Computed values

With r²SCAN+rVV10, we obtain for a 5-atom platinum nucleus on the surface of monolayer MoSe2 (lowest-energy 2D structure, lying flat) (remark: the flat form may be barely stable, or a saddle) a shortest intracluster Pt–Pt distance of 2.52 angstrom, a shortest adsorbate–Se(surface) distance of 2.34 angstrom, a cluster charge by Bader (QTAIM) partitioning of -0.36 e, a Hirshfeld net spin population N↑ − N↓ of the cluster of 1.2 μ_B and a metal–support adhesion energy of the whole cluster, with the free cluster held in its adsorbed shape (positive if bound) of 3.85 eV.
With binary-encounter-Bethe (BEB) theory on G0W0 levels//ωB97X-D3(BJ), we obtain for gaseous AlI (name: aluminium monoiodide) (remark: this method missed its lab check) a peak total electron-impact ionisation cross-section of 9.85 Å².
With r2SCAN, we obtain for O diffusion within the Σ5 symmetric tilt grain boundary with (310) boundary plane and [001] tilt axis in fcc Ag (remark: this method missed its lab check) a segregation energy relative to the most stable site in bulk Ag (negative = favourable) of -0.70 eV.
Calculations on a silicon substitutional on gallium adjacent to hydrogen in an interstitial position in zincblende gallium arsenide (space group F-43m) (charge +1, spin 1/2, about C3v symmetry, nucleus: Ga with 4 As at 2.44 to 2.46 Å, 5.88 Å from the atom with the most spin, mean of 3 alike) with HSE06 (remark: this charge is never the stable one; the isotropic part lacks core polarization) yield a ⁶⁹Ga A-tensor eigenvalue of least magnitude of 39.5 MHz, a ⁶⁹Ga principal hyperfine coupling constant (second largest in magnitude) of 39.8 MHz and a principal value of A(⁶⁹Ga) with the greatest magnitude of 50.2 MHz.
Calculations on a substrate-free ZrO2 film with a thickness of 6 cation layers, cut parallel to the (001) plane of the polar Pca21 crystal (polar axis ∥ c, per 1×2 cell of 53 Å²: 2 OH⁻ on the positive face, 2 H⁺ on the negative face, 2 Nd-for-Zr substitutions, 1 O vacancy, with Nd in the surface cation layer at the negative end of the polarization) with r²SCAN+rVV10 (remark: not checked against measurements; sensitive to the arrangement of H) yield a change in vacuum-level offset upon doping (positive-polarization face minus negative-polarization face) of -0.18 eV.
Calculations on O abstraction from HCOOH* forming CHOH* and O* on Rh(211) functionalized with 1.7 acac per nm² (1.78 nm² cell, acac: acetylacetonate) with RPBE//rev-vdW-DF2 (remark: any barrier to entering the layer is left out) yield an E_TS relative to the gas-phase reactant of 0.90 eV.
With DD-PBE0 on HSE06 geometries, we obtain for a titanium substitutional on hafnium adjacent to an yttrium substitutional on hafnium in o-hafnia (space group Pca21) (charge 0, spin 1/2, about C1 symmetry, nucleus: Y with 7 O at 2.14 to 2.55 Å, part of the defect, 4.67 Å from the atom with the most spin) (remark: a lower, rearranged state exists; the electron may be partly the host's own) a net spin within the atom's Voronoi cell of 0.003 electrons.
With PBEsol on r²SCAN geometries, we obtain for a ruthenium substitutional on iridium in IrAl (space group Pm-3m) (remark: not checked against measurements) a dissolution energy of Ru with elemental bulk Ru and Ir as reference states of -0.25 eV.